{"formula": "Au3AgZn2", "sg": "P4/mmm", "xc": "r2SCAN meta-GGA", "formation energy from the elements [eV/atom]": -0.18}
{"formula": "MgHfFe4", "sg": "F-43m", "xc": "DFT (PBEsol)", "formation energy from the elements [eV/atom]": -0.18}
{"formula": "Al6PAs3Sb2", "sg": "P-4m2", "xc": "TM", "formation energy from the elements [eV/atom]": -0.26}
{"formula": "Mo4Ni3", "sg": "P6/mmm", "xc": "SCAN", "remark": "doubtful: it includes the strain energy of another functional's geometry", "formation energy from the elements [eV/atom]": 0.06}
{"formula": "HfZrSb", "sg": "C2/c", "xc": "DFT (PBEsol)", "formation energy from the elements [eV/atom]": -0.60}
{"formula": "Ba3Au2Cd2As4", "sg": "P-3m1", "xc": "MACE-MPA-0 (machine-learned potential)", "formation energy from the elements [eV/atom]": -0.80}
{"formula": "Al4PAsSb2", "sg": "I-4", "xc": "DFT-LDA", "remark": "doubtful: it includes the strain energy of another functional's geometry", "formation energy from the elements [eV/atom]": -0.32}
{"formula": "FeIr4", "sg": "R-3m", "xc": "SevenNet-l3i5 (machine-learned potential)", "formation energy from the elements [eV/atom]": 0.04}
{"formula": "HfTiN2", "sg": "Pmma", "xc": "mBEEF", "remark": "doubtful: it includes the strain energy of another functional's geometry", "formation energy from the elements [eV/atom]": -1.73}
{"formula": "CdZn2WAs4", "sg": "I-42m", "xc": "HSE06 hybrid DFT", "formation energy from the elements [eV/atom]": 0.06}
{"formula": "Mg3Ru", "sg": "P63/mmc", "xc": "r2SCAN meta-GGA", "formation energy from the elements [eV/atom]": 0.04}
{"formula": "CsAuF5", "sg": "C2/m", "xc": "r2SCAN meta-GGA", "formation energy from the elements [eV/atom]": -1.78}
{"formula": "2H delafossite AuAlO2", "xc": "SevenNet-l3i5 (machine-learned potential)", "formation energy from the elements [eV/atom]": -1.89}
{"formula": "Cd2MgS3", "sg": "Imm2", "xc": "DFT-LDA", "formation energy from the elements [eV/atom]": -0.93}
{"formula": "MgCd2Te3", "sg": "P3m1", "xc": "r2SCAN meta-GGA", "formation energy from the elements [eV/atom]": -0.73}
{"formula": "ScPt2Zn3", "sg": "P6/mmm", "xc": "N12", "formation energy from the elements [eV/atom]": -0.63}